DFT results

We ran rev-vdW-DF2 on CdAl2SnO6 [P-3m1] (+0.75% biaxial strain in the (0001) plane) (remark: without LO-TO splitting) and found that its top optical phonon is 834 cm⁻¹.